compound, symmetry, case, theory, remark, surface energy [J m⁻²], expt.
AlB2-type YB₂(112̄0) slab, -, 6.5 Å film, PET-MAD-S 1.6 (machine-learned potential), -, 2.0, -
CuPt-ordered GaP₀.₅As₀.₅(112̄0) slab, -, 9.8 Å film, PBEsol+D3(BJ), doubtful: it includes the strain energy of another functional's geometry, 1.1, -
Na₃Cl₂Br(110) slab, "I4/mmm, no. 139", 11.4 Å film, DFT (PBEsol), -, 0.1, -
L12 Au₃Ag(111) slab, -, 9.4 Å film, AM05, doubtful: it includes the strain energy of another functional's geometry, 1.1, -
L12 NbRu3, Pm-3m, "(111) surface, 11.2 Å film", DFT (PBE), -, 2.3, -
delafossite CuInO2, R-3m, "(11-20) surface, 9.9 Å film", DFT (PBEsol), -, 1.0, -
MnP-type CrP, Pnma, "(001) surface, 5.9 Å film", PET-OMAD-S (machine-learned potential), -, 2.5, -
PbSi₂Ge₃(010) slab, "Imm2, no. 44", 18.4 Å film, AM05, doubtful: it includes the strain energy of another functional's geometry, 1.0, -
LaNbO₄(001) slab, "I4₁/a, no. 88", 8.8 Å film, TPSS, doubtful: it includes the strain energy of another functional's geometry, 0.6, -
2H-ZnS(101̄0) slab, -, 9.8 Å film, DFT (PBE), doubtful: it includes the strain energy of another functional's geometry, 0.4, -
NaLiY₂Se₄(010) slab, "C2/m, no. 12", 10.1 Å film, MACE-MPA-0 (machine-learned potential), -, 0.7, -
In₂GaAl₂P₅(112̄0) slab, "R3m, no. 160", 4.0 Å film, r²SCAN+SOC, doubtful: it includes the strain energy of another functional's geometry, 0.7, -
YGa2, P6/mmm, "(11-20) surface, 6.3 Å film", SevenNet-0 (machine-learned potential), -, 1.1, -
InGaAsSb(112̄0) slab, "R3m, no. 160", 8.5 Å film, DFT (PBE), doubtful: it includes the strain energy of another functional's geometry, 0.2, -
Hg₂ZnS₂Se(112̄0) slab, "P3m1, no. 156", 4.2 Å film, DFT (PBE), -, 0.1, -
TaZrN(100) slab, "P4/nmm, no. 129", 6.2 Å film, DFT (PBEsol), -, 2.4, -
PtNiSi₂(100) slab, "Pmn2₁, no. 31", 5.2 Å film, DFT (PBE), doubtful: it includes the strain energy of another functional's geometry, 1.7, -
In2GaAlSb4, P3m1, "(11-20) surface, 11.2 Å film", DFT (r2SCAN), doubtful: it includes the strain energy of another functional's geometry, 0.4, -
TaNbCN(112̄0) slab, "R3̄m, no. 166", 7.8 Å film, DFT (r2SCAN), doubtful: it includes the strain energy of another functional's geometry, 2.9, -
rock-salt NaBr, Fm-3m, "(001) surface, 5.9 Å film", DFT (r2SCAN), doubtful: it includes the strain energy of another functional's geometry, 0.2, "surface energy 0.178 J/m² ((001) face, extrapolated to 0 K, cleavage or contact angle)"
IrO₂(001) slab, "P4₂/mnm, no. 136", 4.7 Å film, PET-MAD-S 1.6 (machine-learned potential), -, 3.1, -
B1 HfN(110) slab, -, 12.7 Å film, DFT (PBE), doubtful: it includes the strain energy of another functional's geometry, 2.7, -
Zr2CN, R-3m, "(11-20) surface, 9.9 Å film", rVV10, doubtful: it includes the strain energy of another functional's geometry, 3.2, -
alpha-Ti, P63/mmc, "(10-10) surface, 5.1 Å film", EAM (force field), -, 1.4, Ti (P63/mmc): mean surface energy 1.7 J/m²
Mo(110) slab, "Im3̄m, no. 229", 8.9 Å film, DFT (PBE), -, 2.9, "Mo (Im-3m): mean surface energy 1.96 J/m² (solid-vapor, at the melting point)"
ordered Ta₀.₅Nb₀.₅P(010) slab, "Pc, no. 7", 14.1 Å film, PET-OMat-S (machine-learned potential), -, 2.2, -
ScInGaN₃(112̄0) slab, "P3m1, no. 156", 6.3 Å film, RPBE, doubtful: it includes the strain energy of another functional's geometry, 1.6, -
HfSiO₄(100) slab, "I4̄m2, no. 119", 7.5 Å film, DFT (PBE), -, 0.7, -
Ni2MgSn, Fm-3m, "(110) surface, 10.8 Å film", PBE+rVV10L, doubtful: it includes the strain energy of another functional's geometry, 1.2, -
Hg₃O₂Cl₂(001) slab, "P2₁/c, no. 14", 9.6 Å film, MACE-MPA-0 (machine-learned potential), "doubtful: the cells may differ in a second way, such as a distortion that only some of them made, so their differences needn't come from the stated change", 0.1, -
CoNiSi₄(001) slab, "C2/m, no. 12", 19.2 Å film, WC, doubtful: it includes the strain energy of another functional's geometry, 2.1, -
beta-Li₃Sb(110) slab, -, 18.5 Å film, DFT (PBEsol), doubtful: it includes the strain energy of another functional's geometry, 0.6, -